With DFT-r2SCAN, we obtain for NaAg3O2 (space group Ibam) a hole effective mass along the c axis of 0.75 mₑ, a mh* (∥ a) of 0.84 mₑ and a b-axis hole effective mass of 5.1 mₑ.

With DFT-r2SCAN, we obtain for Cu1 F4 Fr1 (space group P4/mbm) an effective mass of holes in the a–b plane of 2.2 mₑ and a hole effective mass along the c axis of 5.2 mₑ.

Calculations on Na2 Nb2 S3 Se1 (space group P3m1) with DFT-r2SCAN yield an effective mass of holes in the a–b plane of 0.78 mₑ and a hole effective mass along the c axis of 0.55 mₑ.

Calculations on Bi1 Na2 Rb4 Sb1 (space group P6̄m2) with r²SCAN+rVV10 yield an effective mass of holes in the a–b plane of 1.9 mₑ and a hole effective mass along the c axis of 5.7 mₑ.

With DFT-r2SCAN, we obtain for DyAlO3 (space group Pnma) a mh* (∥ a) of 1.8 mₑ, a b-axis hole effective mass of 2.1 mₑ and a hole effective mass along the c axis of 3.9 mₑ.

With r²SCAN+rVV10, we obtain for As2 Ba3 P4 Sr3 (space group P6̄2m) an effective mass of holes in the a–b plane of 1.5 mₑ and a hole effective mass along the c axis of 0.51 mₑ.

With r²SCAN+rVV10, we obtain for F4 In2 Zn1 (space group P2₁/m) a b-axis hole effective mass of 0.15 mₑ, a hole effective mass at 12 degrees from the crystallographic c direction of 0.45 mₑ and a hole mass 12° off the bc-plane normal of 0.85 mₑ.

With DFT-r2SCAN, we obtain for AgV2O6 (space group C2/c) a hole mass along an axis tilted 20° from [101] of 2.0 mₑ, a b-axis hole effective mass of 5.4 mₑ and a hole mass along an axis tilted 17° from [101̄] of 8.2 mₑ.

With r²SCAN+rVV10, we obtain for Br4 In1 Li1 (space group P4̄2c) an effective mass of holes in the a–b plane of 3.1 mₑ and a hole effective mass along the c axis of 3.1 mₑ.

Calculations on B4 La1 O12 Y3 (space group R32) with DFT-r2SCAN yield an effective mass of holes in the a–b plane of 2.2 mₑ and a hole effective mass along the c axis of 2.7 mₑ.

With DFT-r2SCAN, we obtain for K1 Li1 Mg1 S2 (space group I4̄m2) an effective mass of holes in the a–b plane of 1.8 mₑ and a hole effective mass along the c axis of 0.88 mₑ.

With r²SCAN+rVV10, we obtain for Cs2 Ni1 Se4 V1 (space group C2/c) a b-axis hole effective mass of 1.9 mₑ and a mh* (∥ a) of 44 mₑ.

Calculations on Br5 Cs1 Sr2 (space group Immm) with r²SCAN+rVV10 yield a mh* (∥ a) of 4.6 mₑ, a hole effective mass along the c axis of 16 mₑ and a b-axis hole effective mass of 17 mₑ.

With DFT-r2SCAN, we obtain for Cs1 F5 K2 Mg1 (space group Immm) a b-axis hole effective mass of 5.8 mₑ and a mh* (∥ a) of 8.1 mₑ.

Calculations on Ba1 Ca1 Cd1 P2 (space group Cmc2₁) with r²SCAN+rVV10 yield a hole effective mass along the c axis of 0.48 mₑ, a mh* (∥ a) of 0.48 mₑ and a b-axis hole effective mass of 0.92 mₑ.

Calculations on Ag2 K1 P1 S3 Se1 (space group Cm) with DFT-r2SCAN yield a hole mass 11° off the bc-plane normal of 0.52 mₑ, a b-axis hole effective mass of 0.56 mₑ and a hole effective mass at 11 degrees from the crystallographic c direction of 0.71 mₑ.